DFT results

Compound & Space group & System & Functional & Result \\
\hline
As1 Cl2 Ge1 K1 & P-6m2 & external pressure of 3 GPa & DFT (LDA) & calculated band gap 0.00 eV \\
tetragonal tungsten disilicide & - & - & DFT-PBEsol & density of states within about 0.2 eV of the Fermi level 0.086 states/eV per atom \\